First-principles data

Hg1 S6 Se2 Zn7 (#156) by PBE0-1/3 → calculated largest gap near E_F 3.361 eV, calculated E_LUMO − E_HOMO 3.361 eV
Ba1 Mg5 Pt2 (#71) by v2-sregTM → electronic density of states near the Fermi level (within about 0.2 eV) 0.546 states/eV per atom